## tetragonal ScAl2N3 (I-4m2, no. 119), -1.5% uniaxial strain along [100]
GAM results
V/N: 12 Å³/atom

## tetragonal LuZr3 (P4/mmm, no. 123)
PET-OMat-S (machine-learned potential) results
bulk elastic modulus: 68 GPa

## tetragonal ordered Zn0.5Cd0.5SiAs2 (I-4, no. 82)
DFT-PBEsol results
effective mass of electrons: 0.07 m0

## Rb2CdZnF6 (Fm-3m)
GAM results
remark: doubtful
hole effective mass (harmonic mean over directions): 1.204 m0

## KLiSn2Br6 (R3)
DFT-r2SCAN results
mass density: 3.615 g/cm^3
mean nearest-neighbour distance: 2.831 Å
a: 7.723 Å
lattice constant c: 20.35 Å
avg. NN distance at the K site (6 neighbors): 3.245 Å

## rhombohedral HfCdNAs (R-3m, no. 166)
DFT-r2SCAN results
DOS within ~0.2 eV of E_F: 0.379 states/eV per atom

## Ti6ZnGa (Pm-3)
PET-OMAD-S (machine-learned potential) results
softest optical mode frequency at q = 0 (negative if unstable): 138.7 cm^-1

## tetragonal YCu2Si2 (I4/mmm, no. 139)
DFT-PBEsol results
bulk elastic modulus: 127 GPa

## tetragonal Ag2AuIn (P4/mmm, no. 123)
optPBE-vdW results
V/N: 19 Å³/atom

## monoclinic Ba2MgCaSe4 (P2/m, no. 10)
PET-MAD-S 1.6+D3(BJ) (machine-learned potential) results
heat of formation: -2.1 eV per atom

## tetragonal CsInF2Cl2 (P4/mmm, no. 123)
PET-MAD-S 1.6 (machine-learned potential) results
G_Hill: 19.17 GPa
isotropic Young's modulus in the Voigt–Reuss–Hill (VRH) scheme: 50.01 GPa
C11: 108.3 GPa
C12: 15.58 GPa
C13: 26.22 GPa
C33: 49.56 GPa

## Ba3Ti2O7 (Fmm2), -2.25% uniaxial strain along [010]
r2SCAN+D3(BJ)+SOC results
computed smallest valence-to-conduction band gap at the same k-point: 2.932 eV

## monoclinic BiAlS3 (P21/m, no. 11)
DFT-r2SCAN results
avg. NN distance at the Al site (6 neighbors): 2.437 Å

## ZrCu5Sb (P4/mmm)
DFT-PBEsol results
V/N: 16 Å³/atom

## MgIn2GeN4 (I-42m)
DFT-PBEsol results
V/N: 14 Å³/atom

## tetragonal Mg4PdSn (I422, no. 97)
PET-OMat-S (machine-learned potential) results
C44: 16.20 GPa
Poisson's ratio (Hill): 0.373
polycrystalline longitudinal sound velocity: 4.296 km/s
polycrystalline transverse sound velocity: 1.933 km/s
elastic-constant Debye temperature T_D: 233.6 K

## trigonal Ta2V4C3 (P3m1, no. 156)
DFT-r2SCAN results
intrinsic resistivity at 300 K: 33 micro-ohm cm

## trigonal ZrNbWN3 (P-3m1, no. 164)
SevenNet-l3i5 (machine-learned potential) results
bulk elastic modulus: 288 GPa

## TaHf2S2Se4 (P3m1)
rev-vdW-DF2 results
DOS within ~0.2 eV of E_F: 0.304 states/eV per atom

## InAl3N4 (Amm2), -2.4% uniaxial strain along [100]
WC results
computed smallest valence-to-conduction band gap at the same k-point: 1.994 eV

## tetragonal ordered In0.25Ga0.25Al0.5N (P-42m, no. 111), +1% biaxial strain in the (001) plane
DSH results
computed energy gap: 3.5 eV

## tetragonal CaTiGa (P4/nmm, no. 129)
DFT-PBEsol results
intrinsic resistivity at 300 K: 76 micro-ohm cm

## tetragonal AgPt5 (P4/mmm, no. 123)
DFT-HSE06 results
computed energy gap: 0.0 eV

## orthorhombic Sr2Ag2Al (Immm, no. 71)
r2SCAN+SOC results
DOS within ~0.2 eV of E_F: 0.508 states/eV per atom

## AlGaPBi (Cc)
DFT-PBEsol results
hole effective mass (harmonic mean over directions): 0.085 m0
G_Hill: 33.63 GPa
isotropic Young's modulus in the Voigt–Reuss–Hill (VRH) scheme: 85.14 GPa
ω_max(Γ) of the simulation cell: 420.4 cm^-1
Al2PBi–Ga2PBi mixing energy (I-42d endmembers as reference): 3.658 meV per atom
Poisson's ratio (Hill): 0.266

## Ir2Rh (Immm)
DFT-r2SCAN results
mass density: 19.13 g/cm^3
mean nearest-neighbour distance: 2.697 Å
a: 2.714 Å
length of lattice vector b: 3.837 Å
lattice constant c: 8.126 Å
avg. NN distance at the Rh site (12 neighbors): 2.714 Å

## tetragonal ordered Cs0.5K0.5MgSb0.25As0.75 (I4mm, no. 107), -0.75% biaxial strain in the (001) plane
PET-OMAD-S (machine-learned potential) results
remark: without LO-TO splitting
top zone-centre optical mode: 304 cm^-1

## tetragonal MgAlGaSnAs4 (I-4, no. 82), at 3 GPa
DFT-PBEsol results
V/N: 24 Å³/atom

## trigonal ordered PtSe1.2Te0.8 (P3m1, no. 156), +2.25% uniaxial strain along [11-20]
DFT (LDA) results
DOS within ~0.4 eV of E_F: 0.347 states/eV per atom

## tetragonal CaZnAl (P4/nmm, no. 129)
SCAN+rVV10 results
heat of formation: -0.3 eV per atom

## tetragonal Ga3BN2P2 (P-4m2, no. 115)
DFT-PBEsol results
heat of formation: -0.3 eV per atom

## Cr7Ge (Pm-3), +1% biaxial strain in the (001) plane
DFT-HSE06 results
softest optical mode frequency at q = 0 (negative if unstable): 136.3 cm^-1